Calculated properties

Q: What does PBE give for TaIrSi2 (Pmn21) (+1.5% biaxial strain in the (001) plane)?
A: The DOS within ~0.2 eV of E$_{F}$ is 0.426 states/eV per atom, the E(ε) − E(0) is 5.950 meV/atom and the mean in-plane normal stress in the tension-positive convention is 4.255 GPa.

Task: estimate the optB88-vdW result for L12 TaIr3 (Pm-3m).
Answer: DOS within ~0.2 eV of E$_{F}$ 0.373 states/eV per atom, mean Fermi velocity ⟨v$_{F}$⟩ 6.010 10⁵ m/s, Hill-averaged shear modulus G$_{H}$ 203.4 GPa, VRH-averaged elastic modulus E 504.7 GPa, C$_{11}$ 530.3 GPa and C$_{12}$ 221.6 GPa

Task: estimate the PBE result for W$_{2}$Ta (P$\bar{3}$m1).
Answer: DOS within ~0.2 eV of E$_{F}$ 0.431 states/eV per atom and mean Fermi velocity ⟨v$_{F}$⟩ 7.774 10⁵ m/s

Q: What does r2SCAN give for tetragonal lanthanum dicarbide?
A: The DOS within ~0.2 eV of E$_{F}$ is 0.327 states/eV per atom and the mean Fermi velocity ⟨v$_{F}$⟩ is 7.546 10⁵ m/s.

Q: What does LDA give for Nb2CrN3 (P-6m2) (at 4 GPa) (remark: doubtful)?
A: The DOS within ~0.2 eV of E$_{F}$ is 0.448 states/eV per atom.

Q: What does AM05 give for GeSi$_{3}$C$_{3}$Sn (P3m1) ((0001) in-plane biaxial strain of +3%)?
A: The DOS within ~0.2 eV of E$_{F}$ is 0.110 states/eV per atom.

Task: estimate the PW91 result for tungsten phosphide (WP) (P6$_{3}$mc).
Answer: DOS within ~0.2 eV of E$_{F}$ 0.656 states/eV per atom

Task: estimate the PBEsol result for Ni$_{2}$Pt (Immm) (-3% strain along [100], no Poisson relaxation).
Answer: DOS within ~0.2 eV of E$_{F}$ 1.477 states/eV per atom, mean Fermi velocity ⟨v$_{F}$⟩ 2.776 10⁵ m/s, spin polarization P close to the Fermi level -66.13 %, largest local magnetic moment (spin contribution) 0.693 μB, E(ε) − E(0) 15.85 meV/atom and uniaxial stress (+ tensile, − compressive) -14.76 GPa

Q: What does WC give for bcc tantalum?
A: The DOS within ~0.2 eV of E$_{F}$ is 1.362 states/eV per atom and the mean Fermi velocity ⟨v$_{F}$⟩ is 5.870 10⁵ m/s.

Task: estimate the PBEsol result for Ni$_{2}$CoSi$_{6}$ (P$\bar{3}$m1) (-4.5% (0001) biaxial strain, out-of-plane dimension fixed).
Answer: DOS within ~0.2 eV of E$_{F}$ 0.117 states/eV per atom, E(ε) − E(0) 80.95 meV/atom and mean in-plane normal stress in the tension-positive convention -25.27 GPa

Task: estimate the PBE+D3(BJ) result for GaInAsSb (R3m) ((0001) in-plane biaxial strain of +1%).
Answer: DOS within ~0.2 eV of E$_{F}$ 0.090 states/eV per atom

Task: estimate the rSCAN result for SnSrTe$_{3}$ (P6$_{3}$/mmc).
Answer: DOS within ~0.2 eV of E$_{F}$ 0.644 states/eV per atom

Q: What does AM05 give for VBiSe$_{4}$ (P$\bar{6}$m2) ((0001) in-plane biaxial strain of +0.5%)?
A: The DOS within ~0.2 eV of E$_{F}$ is 0.574 states/eV per atom, the spin polarization P close to the Fermi level is -19.06 % and the largest local magnetic moment (spin contribution) is 0.983 μB.

Q: What does r2SCAN give for MoTa (Cmmm) (+1.6% (001) biaxial strain, out-of-plane dimension fixed)?
A: The DOS within ~0.2 eV of E$_{F}$ is 0.744 states/eV per atom and the mean Fermi velocity ⟨v$_{F}$⟩ is 6.377 10⁵ m/s.

Q: What does r2SCAN give for Ga2AsBi (P-4m2) (on the lattice of In2AsBi)?
A: The DOS within ~0.2 eV of E$_{F}$ is 0.453 states/eV per atom and the mean Fermi velocity ⟨v$_{F}$⟩ is 8.680 10⁵ m/s.

Q: What does PBE give for B2 CdSr?
A: The DOS within ~0.2 eV of E$_{F}$ is 0.744 states/eV per atom, the mean Fermi velocity ⟨v$_{F}$⟩ is 5.574 10⁵ m/s, the Drude plasma energy ħω_p averaged over directions is 4.813 eV and the bulk resistivity × MFP, directional mean is 14.80 10⁻¹⁶ Ω m².

Q: What does r2SCAN give for dihafnium nitride (Hf$_{2}$N) (P4$_{2}$/mnm) (at a pressure of 16 GPa)?
A: The DOS within ~0.2 eV of E$_{F}$ is 0.375 states/eV per atom.

Task: estimate the r2SCAN result for Al$_{2}$NiRu (P4/mmm).
Answer: DOS within ~0.2 eV of E$_{F}$ 0.328 states/eV per atom and mean Fermi velocity ⟨v$_{F}$⟩ 5.574 10⁵ m/s

Task: estimate the LDA (VWN) result for WTaS$_{3}$Te (P3m1).
Answer: DOS within ~0.2 eV of E$_{F}$ 0.449 states/eV per atom

Task: estimate the PBEsol result for KGeAsF$_{2}$ (P$\bar{6}$m2) (at a pressure of 1.5 GPa).
Answer: DOS within ~0.2 eV of E$_{F}$ 0.359 states/eV per atom

Q: What does r2SCAN give for ζ′-SnAu$_{5}$ ((10$\bar{1}$0) in-plane biaxial strain of -0.8%)?
A: The DOS within ~0.2 eV of E$_{F}$ is 0.269 states/eV per atom and the mean in-plane normal stress in the tension-positive convention is -0.861 GPa.

Task: estimate the PBEsol result for W$_{3}$V (Cmmm) ((010) in-plane biaxial strain of +1.6%).
Answer: DOS within ~0.2 eV of E$_{F}$ 0.481 states/eV per atom, mean Fermi velocity ⟨v$_{F}$⟩ 6.050 10⁵ m/s, E(ε) − E(0) 10.30 meV/atom and mean in-plane normal stress in the tension-positive convention 6.762 GPa

Task: estimate the PBEsol result for NiHfSi$_{2}$ (P4/mmm).
Answer: DOS within ~0.2 eV of E$_{F}$ 0.464 states/eV per atom

Q: What does rVV10 give for ScB$_{3}$N$_{4}$ (P$\bar{6}$m2) (same cell size and shape as AlB$_{3}$N$_{4}$) (remark: doubtful)?
A: The DOS within ~0.2 eV of E$_{F}$ is 0.172 states/eV per atom.